Calculated properties

| Formula | Space group | Case | Functional | Remark | Result | observed |
|---|---|---|---|---|---|---|
| GaGeSe | No. 166 | - | r²SCAN | - | clamped-ion permittivity ε<sub>∞</sub> computed with the r2SCAN functional 8.74 | - |
| LiBeAs | No. 129 | - | r²SCAN | - | magnetic moment per atom 0.0 Bohr magnetons per atom | - |
| V3N2 | R-3c | (11-23) surface | r²SCAN | - | non-dissociative H<sub>2</sub>O adsorption energy with the r2SCAN functional -1.10 eV | - |
| Ba<sub>2</sub>ZrO<sub>3</sub> | No. 71 | (1 0 5) surface | r2SCAN+rVV10 | - | workfunction 2.7 eV | - |
| Sc<sub>3</sub>CoIn<sub>2</sub> | No. 123 | - | r²SCAN | - | elastic shear modulus 45 GPa; Young's modulus of elasticity 115 GPa | - |
| BaNb4O6 | P4/mmm | neutral O vacancy | r²SCAN | - | ΔM<sub>tot</sub> per vacancy 0.00 μ_B | - |
| CaCu<sub>3</sub>Sn<sub>4</sub>O<sub>12</sub> | No. 204 | - | HSE06 | the magnetic order is undecided | largest atom-resolved magnetic moment 0.74 μ_B; μ_0M_s 0.16 T; magnetic energy difference ΔE = E<sub>other</sub> − E<sub>FM</sub> (lowest-energy other order) 0.0 meV per magnetic atom | - |
| Fe<sub>5</sub>B<sub>6</sub> | No. 65 | - | r2SCAN+rVV10 | - | largest atom-resolved magnetic moment 1.88 μ_B; μ_0M_s 1.22 T; magnitude of the spin polarisation P at the Fermi energy 45 %; magnetic energy difference ΔE = E<sub>other</sub> − E<sub>FM</sub> (lowest-energy other order) 8 meV per magnetic atom | - |
| BiTiO3Br | Pnma | - | HSE06 | - | formation energy -2.1 eV per atom | - |
| Mg<sub>2</sub>RhAg | No. 123 | - | r²SCAN | - | mass per unit volume 6.61 g/cm³; energy above the convex hull of competing phases -2 meV per atom; cohesion energy 3.32 eV per atom; Fermi-level density of states 0.30 per eV per atom | - |
| Sr<sub>3</sub>MnTiO<sub>7</sub> | No. 107 | - | r2SCAN+U | - | magnetic moment per atom 0.0 Bohr magnetons per atom | - |
| Mg2Ir | I4/mmm | - | r²SCAN | - | magnetic moment per atom 0.0 Bohr magnetons per atom | - |
| Mg<sub>16</sub>CdAl<sub>12</sub> | No. 217 | (3 1 0) surface | r²SCAN | - | surface energy per unit area 0.8 J/m^2 | - |
| SrNi<sub>7</sub>C<sub>32</sub>O<sub>32</sub> | No. 146 | no spin | r2SCAN+rVV10 | - | mass per unit volume 1.98 g/cm³; cohesion energy 5.82 eV per atom; Fermi-level density of states 0.31 per eV per atom | - |
| NiFe<sub>8</sub>Ga<sub>7</sub>Te<sub>8</sub>O<sub>48</sub> | No. 5 | - | HSE06 | the magnetic order is undecided | largest atom-resolved magnetic moment 4.13 μ_B; μ_0M_s 0.14 T; magnetic energy difference ΔE = E<sub>other</sub> − E<sub>FM</sub> (lowest-energy other order) -20 meV per magnetic atom | - |
| Ti<sub>2</sub>Nb<sub>2</sub>GaC<sub>3</sub> | No. 194 | - | r²SCAN | - | cell volume per atom 12 Å3/atom | - |
| SrMg | No. 221 | (1 1 0) surface | r2SCAN+rVV10 | - | workfunction 2.9 eV | - |
| Sb2S3 | P21/c | - | r2SCAN+rVV10 | - | bulk modulus B<sub>0</sub> 20 GPa | Sb2S3 (Pnma): bulk modulus 26.9 GPa |
| LiTl | No. 221 | - | r²SCAN | - | bulk modulus B<sub>0</sub> 32 GPa | - |
| Sc5O6 | C2/m | - | r²SCAN | - | bulk modulus B<sub>0</sub> 166 GPa | - |
| Ca<sub>2</sub>Bi<sub>2</sub>O<sub>5</sub> | No. 2 | - | r²SCAN | - | elastic shear modulus 27 GPa; Young's modulus of elasticity 69 GPa | - |
| ScHf<sub>5</sub>N<sub>4</sub> | No. 12 | - | PBEsol | - | elastic shear modulus 113 GPa; Young's modulus of elasticity 285 GPa | - |
| Ag<sub>2</sub>Al<sub>2</sub>SeS<sub>3</sub> | No. 5 | P<sub>S</sub> | r2SCAN, against HSE06's band edges | - | donor depth below E<sub>c</sub> 2.87 eV; ionization energy of the deepest defect level, measured from the nearer band edge 1.46 eV; acceptor transition level of the dopant relative to the valence-band maximum 1.46 eV | - |
| UH3CPO5 | P-1 | - | r2SCAN+rVV10 | - | bulk modulus B<sub>0</sub> 28 GPa | - |